According to optB88-vdW, the (110) face of Ti-W-Ru compound Ti₂WRu (space group P4/mmm) (d_slab = 4.3 Å) (remark: doubtful: it includes the strain energy of another functional's geometry) has a surface energy σ of 2.58 J/m^2.
According to DFT (PBEsol), the Fe-Pd-Ni compound FePd₈Ni₂ (space group C2/m) has a magnetization M of 0.68 μ_B/atom.
At the DFT (r2SCAN) level, a (010) film of BiSb3Te6 (about 8 Å thick (on the ordered crystal's own axes), with S for the outermost Te) shows a conduction band minimum below the vacuum level of 4.33 eV.
At the DFT (PBEsol) level, the L12 TaCo₃ (311) surface (d_slab = 5.4 Å) shows a work function of 4.40 eV.
According to hybrid DFT (HSE06), Si substituting for Bi in BiInO3 (space group Pnma) (1 in 8) has a calculated largest gap near EF of 3.402 eV and a calculated energy separation between the highest filled and lowest empty states of 0.000 eV.
At the r2SCAN+D3(BJ)-ATM level, CaPd2Sn (space group P63/mmc) shows an atomic volume of 20.4 Å3/atom.
At the hybrid DFT (HSE06) level, B substituting for C in Fe2CoGaC (space group P2/m) (1 in 6) shows a density of states within about 0.4 eV of the Fermi energy of 0.260 states/eV per atom, a DOS spin polarization near EF of 6.42 %, a total spin magnetic moment of the cell of 39.15 μB and a highest spin magnetic moment among all atomic sites of 2.792 μB.
According to r2SCAN+rVV10, the neutral Br self-interstitial in YbBi₂O₄Br (space group P4/mmm) (vs. pure elements, 32 atoms/cell) (remark: doubtful: it includes the strain energy of another functional's geometry) has an E_form of 2.32 eV.
At the mBEEF level, the neutral Pt self-interstitial in La-Pt-Ni-Zn compound La₃Pt₂NiZn₃ (space group P-62m) (vs. pure elements, 27 atoms/cell) (remark: doubtful: it includes the strain energy of another functional's geometry) shows an E_form of -0.62 eV.
According to optB88-vdW, the (110) face of Rh₂ZnGe (rhodium zinc germanide) (space group Fm-3m) (d_slab = 6.3 Å) has a work function of 5.00 eV.
At the DFT (r2SCAN) level, Mn substituting for Ru in Hf₂RuSi₂ (hafnium ruthenium silicide) (space group C2/m) (1/6 substitution) shows a substitution energy E_sub of 1.09 eV.
At the PET-OMat-S (machine-learned potential) level, CoNi4Al5 (space group C2/m) shows a GH of 71.72 GPa, a Young's modulus (Voigt–Reuss–Hill average) of 187.1 GPa, a Poisson's ratio νH in the Hill approximation of 0.304, an isotropic aggregate VP of 6.542 km/s, a transverse elastic wave velocity in the polycrystal of 3.471 km/s and a θD from elastic constants of 505.1 K.
According to DFT (LDA), Bi substituting for Te in Fr2ZnTe2 (space group C2/c) (1 in 12) has a total spin magnetic moment of the cell of 1.002 μB and a highest spin magnetic moment among all atomic sites of 0.426 μB.
According to DFT (r2SCAN), ordered Hf₀.₆Zr₀.₄N (space group Cm) has a density of states within about 0.4 eV of the Fermi energy of 0.307 states/eV per atom.
According to HISS, the LaAgOSe (100) surface (space group P4/nmm) (d_slab = 6.1 Å) (remark: doubtful: it includes the strain energy of another functional's geometry) has a surface energy σ of 0.93 J/m^2.
According to hybrid DFT (HSE06), Bi substituting for Pb (site 1 of 4) in Pb₇Se₂Te₅ (space group P-1) (1/14 substitution) (remark: doubtful: it includes the strain energy of another functional's geometry) has a substitution energy E_sub of 1.21 eV.
At the vdW-DF3-opt1 level, the (111) face of Sr-Tl compound SrTl₃ (space group Pm-3m) (d_slab = 8.4 Å) shows a work function of 3.45 eV.
According to DFT (PBEsol), a neutral vacancy on the Fe sublattice in Fe-Pt compound Fe₂Pt (space group Fd-3m) (24-atom host supercell, Pt-rich regime) has an E_form of 0.80 eV.
At the r2SCAN+D3(BJ) level, the (001) face of SrSnF₆ (strontium tin fluoride) (space group Fm-3m) (d_slab = 8.7 Å) shows a VBM depth below vacuum of 9.67 eV.
According to HSE06+D3(BJ), Bi substituting for Sn in TiSn₂PtS₈ (titanium tin platinum sulfide) (space group P-3m1) (1/6 substitution) (remark: doubtful: it includes the strain energy of another functional's geometry) has a substitution energy E_sub of 1.96 eV.
At the DFT (r2SCAN) level, RuCo2Rh3Al6 (space group Pmm2) shows a calculated energy gap of 0.00 eV.
According to HSE06+D3, a freestanding sheet of HfS₂ (hafnium disulfide) (space group R-3m) (1L) has a cleaving energy of 0.22 J/m^2.
According to PBEsol+DMFT, neutral H in an interstitial position in SrPdF₆ (strontium palladium fluoride) (space group R-3) (32-atom supercell) has a max. long-lived d moment (PM state) of 0.910 μB and a largest equal-time local magnetic moment of any d shell of 1.180 μB.
According to rev-vdW-DF2, a neutral vacancy on the Sr sublattice in SrZn₂GeSi (space group I4mm) (vs. pure elements, 25 atoms/cell) (remark: doubtful: it includes the strain energy of another functional's geometry) has an E_form of 2.75 eV.